Calculated properties

orthorhombic zirconium molybdenum silicide ZrMoSi (Fmmm); DFT (r2SCAN); formation energy from the elements -0.5 eV/atom
tetragonal intermetallic BaSrCa2Pt (P4/mmm); DFT (r2SCAN); formation energy from the elements -0.5 eV/atom